DFT results

* HCl adsorbate on a fluorinated wurtzite-type ZnO(10-10) slab, 11.9 F atoms/nm², adsorbed without dissociation, 0.75/nm²: r²SCAN+rVV10 (remark: not checked against measurements; the surface is metastable, as it has a lower form; at best metastable, as a reacted form is lower in r2SCAN+rVV10) adsorption energy (negative if bound) -0.46 eV
* brookite TiO2(001) (Pbca, free-standing slab, 6 cation layers), Miller indices referred to a 9.2 × 5.4 × 5.1 Å cell, clean surface: one-shot HSE06 on r²SCAN+rVV10 orbitals and geometries (remark: not checked against measurements; one-shot gaps come out too wide in this compound; the k-mesh can miss a band edge) electron affinity (from the bulk band edge, mean of both faces) 3.92 eV